DFT results

Q: What does HSE06 hybrid DFT give for a vanadium dopant on a B site in zinc blende boron nitride (charge +1, spin 1/2, about D2d symmetry, nucleus: B with 4 N at 1.55 to 1.56 Å, 5.13 Å from the atom with the most spin, mean of 8 alike) (remark: in a test radical the isotropic part was over 25% off the all-electron value)?
A: The smallest-magnitude principal value of the ¹¹B hyperfine tensor is 0.09 MHz, the principal ¹¹B hyperfine coupling constant with the second-largest absolute value is 0.23 MHz, the ¹¹B hyperfine tensor eigenvalue of largest magnitude is 0.66 MHz and the core-polarization contribution to the ¹¹B isotropic hyperfine coupling constant is -0.02 MHz.